| compound | symmetry | system | functional | remark | highest Γ-point phonon frequency [cm^-1] |
|---|---|---|---|---|---|
| tetragonal yttrium scandium indium nitride (Y₂ScInN₄) | I4/mmm | (110) plane strained biaxially by +2% | PET-OMAD-S+D3(BJ) (machine-learned potential) | without LO-TO splitting | 493 |
| Nb2SSe3 | P3m1 | - | GFN1-xTB (tight binding) | without LO-TO splitting | 318 |